With LAK on r2SCAN geometries, we obtain for an O atom (bonded to 3 In and 1 Zn; 2.98 Å from the defect) at an O vacancy holding two H (charge +2; as one H on metal and a hydroxyl; the missing O was bonded to 1 In, 1 Ga and 1 Zn; nearest metals Ga at 1.8 Å, In at 2.4 Å, Zn at 2.5 Å, Zn at 3.0 Å and Ga at 3.6 Å) in amorphous InGaZnO4 (remark: such values missed their lab check; a learned potential made the glass) an oxygen-17 quadrupolar coupling C_Q of -3.29 MHz. Calculations on oxygen interstitial defect in a-In-Ga-O, In/Ga = 1/1 (site geometry at q = 0: peroxide, O(1)–Ga 2.00 Å, O(1)–In 2.16 Å, O(2)–In 2.22, 2.34, 2.53 Å, EF = EC, ½O₂ reference) with DD-PBE0 (remark: a learned potential made the glass; not checked against measurements, and a related check on crystals missed; a single hole may be bound too weakly; one site in one model) yield an energy of formation for charge state -1 of 0.17 eV. With optB88-vdW//rev-vdW-DF2, we obtain for P2 adsorbed on Rh(211) (remark: the same calculation in rev-vdW-DF2 missed its lab check; a pose with a barely broken bond is lower; some starts fell apart, so it may be short-lived) an E_form using PH₃ gas and H₂ gas as references of -4.10 eV. With LAK on r2SCAN geometries, we obtain for a Zn atom (neighbours O at 1.94, 2.00, 2.11, 2.28 and 2.41 Å; nearest metal Ga at 2.93 Å; 4.37 Å from the defect) at an O vacancy (charge +1; the missing O was bonded to 2 Ga and 1 Zn; nearest metals Ga at 1.8 Å, Zn at 2.2 Å, Ga at 2.3 Å, Zn at 3.1 Å and Ga at 3.1 Å) in a-In–Ga–Zn–O with cation ratio In:Ga:Zn = 1:3:6 (remark: a learned potential made the glass; it may ionize in a larger cell; this form is never the stable one in HSE06) a site-projected s spin magnetisation (PAW sphere) of 0.004 electrons, an on-site p spin magnetisation within the PAW radius of 0.000 electrons and a d spin density integrated over the atom's PAW sphere of 0.000 electrons. With PBE0-D3(BJ)/SMD//B3LYP-D4 with 12 explicit outer waters, we obtain for the aqueous equilibrium [CeF6]²⁻ + F⁻ ⇌ [CeF7]³⁻ (remark: the same calculation in ωB97M-V/SMD missed its lab check; the method's mean absolute error on like measurements is 2.2 log units) a log₁₀ K_bind (25 °C) of -1.0. With RPBE//rev-vdW-DF2, we obtain for OH adsorbed on Ir(111) precovered with 11.6 F per nm² (1.03 nm² cell) (remark: the same calculation in rev-vdW-DF2 missed its lab check on clean surfaces) an E_form using H₂O gas and H₂ gas as references of 0.33 eV and a change in E_ads with respect to the pristine surface (positive = less strongly bound) of -0.34 eV. With RPBE, we obtain for TiN (Fm3̄m, no. 225) (stretched along [111] with all other stress components relaxed to a constant 8 GPa hydrostatic pressure, stress and strain in excess of their hydrostatic values) (remark: past the first instability in r2SCAN) a true stress at 35% tensile strain of 102.9 GPa, a true stress at 37.5% tensile strain of 105.5 GPa, a true stress at 40% tensile strain of 107.0 GPa, a true stress at 42.5% tensile strain of 107.5 GPa, a true stress at 45% tensile strain of 106.4 GPa and a true stress at 47.5% tensile strain of 104.1 GPa. With B2GP-PLYP-D3(BJ)//ωB97X-D3(BJ), we obtain for the gas-phase dissociative ionization e⁻ + RhCp(CO)(SMe2) → Rh(CO)(SMe2)⁺ + Cp + 2 e⁻ (remark: not checked against measurements; a ground state's spin is unsure) a thermochemical threshold at 0 K of 10.52 eV. With r2SCAN-D4/SMD//B3LYP-D4, we obtain for aqueous acid attack by H₃O⁺ on cluster-modeled SiCN (Si(NH₂)₃-NHSi(CH₃)₃) with hydrolytic Si-N bond rupture (associative pathway, 3 additional explicit waters, etchant concentration 1 mol/L) (remark: this method missed its lab check; the change with temperature is unreliable; probably overstates the barrier, as another protonated group would leave first; ωB97M-V's Si-N barriers are far below those from measured etch rates) a log10 of the per-bond transition state theory rate in s⁻¹ at 80 °C in 1 M etchant of 5.8 and a log10 of the per-bond transition state theory rate in s⁻¹ at 160 °C in 1 M etchant of 6.9. Calculations on heavily As-doped 4H-SiC (P6_3mc) with 2.78% substitution on the C sublattice (1.3×10²¹ cm⁻³) (ordered array of neutral impurities on hexagonal (h) sites, 4 nearest-neighbor Si, pure host's r2SCAN lattice, local symmetry 3m, spin-orbit coupling neglected) with r2SCAN (remark: not checked against measurements; another form is close in energy, and other methods may prefer it) yield a height of the Fermi level above the conduction band bottom in the undoped crystal with the same free-electron density and a uniform neutralising background of 0.379 eV. With PBE0-D3(BJ)//ωB97X-D3(BJ), we obtain for the gas-phase dissociation HfCl2(OMe)2 → HfCl2(OMe) + OCH3 (remark: not checked against measurements) a bond cleavage energy at 0 K of 5.06 eV. Calculations on the etch step (*Si)GeH2Cl → *SiH + GeHCl(g) (GeHCl leaving) on H-terminated Si(111) (one H per surface Si atom) (lateral cell size: 1.15 nm²) with rev-vdW-DF2//r2SCAN+rVV10 (remark: r2SCAN+rVV10 missed its lab check on desorption) yield a rxn energy (to sep. products) of 1.44 eV. Calculations on Al-site Re in sapphire (Al₂O₃) (orientation-averaged, defect charge +1, spin moment 3 μB, concentration 1·10²⁰ cm⁻³, neglecting scattering by free electrons and holes) with HSE06 (partly with r2SCAN force constants) + T-matrix and Boltzmann transport (remark: the same calculation in r2SCAN missed its lab check on dopants that give free carriers; the defect's scattering is probably a little low; leaves out scattering by the defect's spin or reorientation; may not be converged in the phonon mesh) yield a κph at 300 K for a 20 nm phonon-boundary scattering length of 10.4 W/m-K, a κph at 300 K for a 100 nm phonon-boundary scattering length of 15.1 W/m-K and a κph at 300 K for a 1000 nm phonon-boundary scattering length of 20.6 W/m-K. Calculations on an adatom of Co on free-standing monolayer h-BN with r2SCAN+rVV10 (remark: the conduction band edge is a weakly bound state; such values missed their lab check) yield a donor ionization energy (+1/0) of 4.06 eV and a (0/-1) acceptor level below the conduction band of 0.78 eV. Calculations on a C atom (in C2H6ClSi; bonded to 3 H and Si, and to Ru of the surface) of reacted SiMe2Cl2 (split into C2H6ClSi (on Ru) and Cl (on Ru)) on bare Ru(0001) surface (adsorbate coverage of 0.99 per nm²) with r2SCAN on r2SCAN+rVV10 geometries (remark: other products may be lower) yield a Bader charge on C in the ground state of -0.79 e, a final-state Bader charge of C, including the core-hole charge of -1.40 e and a ΔN_Bader of the adsorbate (core-hole state minus ground state, overestimates charge transfer) of 0.65. With RPBE//r2SCAN+rVV10, we obtain for the reaction OH(surface) + HCl(g) → Cl(surface) + H2O(g) on α-quartz SiO2(0001) with 9.7 geminal silanols per nm², after replacing 6.3 OH per nm² by Cl (1.44 nm² cell) (remark: not checked against measurements) a cumulative average reaction energy up to this coverage, starting from zero of 0.42 eV and a mean reaction energy between 3.5 nm⁻² and this coverage of 0.34 eV. Calculations on the gas-phase dissociative electron attachment e⁻ + Bi(OMe) → Bi⁻ + OCH3 with r2SCAN-D4//ωB97X-D3(BJ) (remark: not checked against measurements) yield a thermochemical threshold at 0 K of 0.97 eV. Calculations on an isolated 0.68 nm thick (110) slab of MoSi₂ (I4/mmm, no. 139) (3-layer slab at 300 K, current in the [11̄0] direction) with PBEsol on rescaled r2SCAN geometries (remark: not checked against measurements) yield a Sharvin conductance per width GSh/W at a Fermi-level offset of -0.2 eV of 6.37 G₀/nm, a Sharvin conductance per width GSh/W at a Fermi-level offset of -0.1 eV of 5.36 G₀/nm, a Sharvin conductance per width GSh/W at a Fermi-level offset of +0.1 eV of 5.44 G₀/nm and a Sharvin conductance per width GSh/W at a Fermi-level offset of +0.2 eV of 4.76 G₀/nm. Calculations on alpha-Nb₂C (Pnma, no. 62) (crystal structure from r²SCAN, cell edges b, c, a in order of increasing length) with HSE06 + Boltzmann transport with a constant mean free path (remark: not checked against measurements) yield an orbital MR (B ⊥ I, Bλ = 100 T nm, three-axis average) of 3.3 %, an orbital MR (B ⊥ I, Bλ = 1000 T nm, three-axis average) of 89 %, a longitudinal orbital MR (three-axis average, field × mean free path = 100 T nm) of 1.8 % and a longitudinal orbital MR (three-axis average, field × mean free path = 1000 T nm) of 30 %. With BEEF-vdW on rev-vdW-DF2 geometries, we obtain for an ordered monolayer of the carboxylic acid C12H24O2 (R-COOH → RCOO* + ½ H2, R = undecyl) on clean tungsten (110) surface (coverage 3.54 molecules nm⁻², 1 per surface cell) (remark: this kind of calculation missed its lab check; such changes were mostly too negative; a carboxylate has bent over, and binds through its carbon too) a Φ_coated − Φ_uncoated of -0.95 eV. With transition-state theory on optB88-vdW//r2SCAN+rVV10 (no better than guessing on published processes), we obtain for the initial uptake of (cyclopentadienyl)tris(dimethylamido)hafnium after the inhibitor acetic acid (100 Pa; a layer with a one-molecule gap in each cell wherever it stays) on pair of bare W(110) and, as its reference, amorphous SiO₂ with 4.1 OH/nm² (precursor gas at 10 Pa) (remark: r2SCAN+rVV10 missed its lab check on sticking probabilities; first steps on ideal surfaces, not a film's selectivity; one patch of a glass that a learned potential made; the slab has a lower form; this approach missed its lab check on selectivity; uptake on SiO2 is rough; uptake on W(110) may be too low) a log10[uptake rate on W(110) / uptake rate on SiO₂] at 150 °C of -29.2. Calculations on Si₃H₈* → SiH₃SiH₂SiH₂* + H* on the Sc/Si-terminated ScSi(010) surface (lattice constants c < a < b) with harmonic transition-state theory on optB88-vdW//rev-vdW-DF2 (remark: the same calculation in rev-vdW-DF2 missed its lab check on barriers; the program warned about an electronic state; it probably has a faster way to split) yield a log₁₀(k_−1/s⁻¹), reverse step, per site with θ = 1 for each reacting adsorbate, T = 300 °C of 8.5. Calculations on In–O bond cleavage in In(OH)F(H₂O)-OIn(OH)₂(H₂O) (a cluster model of In₂O₃) by HCl in aqueous solution (pathway with the new ligand coordinating to the metal first, 3 additional explicit waters, preformed etchant complex at 1 mol/L) with LC-ωPBE-D3(BJ)/SMD//B3LYP-D4 (remark: this method missed its lab check; the metal has fewer neighbors than in many solids, so may react far more easily than its film; the metal may hold too few waters; ωB97M-V's barriers on metals are below measured ones; forms with a further bridge, which can be much lower, were left out) yield a ΔG‡(25 °C, largest rise from reactants or any earlier minimum) of 43.2 kJ mol⁻¹ and a log10 of the per-bond transition state theory rate in s⁻¹ at 25 °C with 1 M preformed etchant complex of 5.2. Calculations on the gas-phase ion-pair formation e⁻ + Hf(NEt2) → Hf⁺ + NEt2⁻ + e⁻ with B2GP-PLYP-D3(BJ)//ωB97X-D3(BJ) (remark: not checked against measurements; an atom's spin-orbit lowering may be too small) yield a thermochemical threshold at 0 K of 9.84 eV.